Computed values

Calculations on interstitial C near the interface of nitrided SiO2 on 4H-SiC(11-20) (0.9 Å into the 4H-SiC from interface 2, bonded to 1 C + 2 Si at charge +2, bonded to 4 Si at charge -2, Fermi level at the VBM of 4H-SiC, against graphite) with HISS (remark: one site in one model; the defect moves or rebonds away from this site; not converged with the cell's size; not checked against measurements) yield a formation energy of the defect with charge q = -1 of 7.81 eV and a formation energy of the defect with charge q = -2 of 10.19 eV. With HSE06, we obtain for Si on Hf's site next to Zr on Hf's site in monoclinic HfO2 (space group P21/c) (charge +1, spin 1/2, about C1 symmetry, nucleus: Hf with 7 O at 2.02 to 2.27 Å, 2.15 Å from the atom with the most spin) (remark: the isotropic part lacks core polarization) a ¹⁷⁷Hf isotropic hyperfine parameter a$_{iso}$ of -8.12 MHz and a dipolar ¹⁷⁷Hf hyperfine coupling constant T (A∥ = a$_{iso}$ + 2T) of 0.69 MHz. With binary-encounter-Bethe (BEB) theory on Hartree-Fock orbitals with an ωB97M-V threshold, we obtain for gaseous PMe2(tBu) (name: (tert-butyl)dimethylphosphine) (remark: not checked against measurements) an electron energy at the peak of the ionisation cross section of 72 eV. Calculations on Li on Ga's site next to S on N's site in wurtzite GaN (space group P63mc) (charge +1, spin 1, about Cs symmetry, nucleus: Ga with 3 N at 1.91 to 1.93 Å and 1 S at 2.29 Å, 4.87 Å from the atom with the most spin) with HSE06 (remark: the isotropic part lacks core polarization) yield a ⁶⁹Ga principal hyperfine coupling constant (smallest in magnitude) of -2.16 MHz, an intermediate-magnitude principal value of the ⁶⁹Ga hyperfine tensor of -5.56 MHz and a ⁶⁹Ga A-tensor eigenvalue of largest magnitude of -5.65 MHz. Calculations on Al on Si's site next to Pt on Si's site in diamond cubic Si (space group Fd-3m) (net spin 0 μB at charge +1 and 1 μB at charge 0) with HISS (remark: such values missed their lab check) yield a Franck–Condon energy E$_{FC}$ in final charge state +1, from the ground-state geometry of initial charge state 0 of 0.16 eV, a Huang–Rhys factor in charge state +1, starting from the geometry of charge state 0 of 12, a ħω_eff, charge state q = +1, along the +1/0 configuration coordinate of 14 meV, a Franck–Condon energy E$_{FC}$ in final charge state 0, from the ground-state geometry of initial charge state +1 of 0.17 eV, a Huang–Rhys factor in charge state 0, starting from the geometry of charge state +1 of 13 and a ħω_eff, charge state q = 0, along the +1/0 configuration coordinate of 14 meV. With HSE06, we obtain for Pd substituting for Al (Pd$_{\mathrm{Al}}$) in aluminum nitride (charge -1, spin 1, about Cs symmetry, nucleus: Pd with 4 N at 2.13 to 2.16 Å, part of the defect and with the most spin) a local spin population from Voronoi analysis of 1.168 electrons, a s-projected spin magnetization within the atom's PAW sphere of -0.001 electrons, a PAW-sphere p spin population of the atom of 0.031 electrons, an atomic d spin population ρ$_d$ (PAW sphere) of 1.031 electrons and a f-projected spin magnetization within the atom's PAW sphere of 0.001 electrons. With HSE06 on r2SCAN geometries, we obtain for Sn_Ti-doped cubic SrTiO$_3$ (Pm-3m) at 12.5% Ti-site occupancy (2.1×10^21 cm^-3) (periodic neutral impurities, r2SCAN lattice of the undoped host, spin-orbit coupling neglected) (remark: not checked against measurements; forms that distort the whole host were lower) an energy of the lowest split conduction-band-edge level in the doped crystal relative to the undoped edge of -24.525 eV, a spectral weight of the lowest sublevel of the split CBM of 10 %, a doping-induced shift of the second-lowest level of the split conduction band edge of 0.079 eV, a spectral weight of the second-lowest level formed by splitting of the conduction band edge E$_c$ of 61 %, a shift of the third-lowest component of the split CBM relative to the undoped CBM of 0.773 eV and a spectral weight of the third-lowest level into which the conduction band edge splits of 25 %. With LAK on r2SCAN geometries, we obtain for an H atom (neighbours Zn at 1.81 Å (which has 4 O), Ga at 1.85 Å (5 O), Zn at 2.22 Å (4 O); nearest O at 2.44 and 2.53 Å) at interstitial H (charge -1; as H on metal; nearest metals Zn at 1.8 Å, Ga at 1.8 Å, Zn at 2.2 Å, Zn at 2.5 Å and Zn at 2.7 Å) in amorphous mixed oxide of indium, gallium and zinc in the atomic proportions 1:1:4 (remark: such values missed their lab check, which had only other elements; a learned potential made the glass; usually not the lowest form at this charge; the sign means little, as η is near 1) a ²H quadrupole coupling constant C_Q of -0.032 MHz and an electric field gradient asymmetry parameter of 0.89.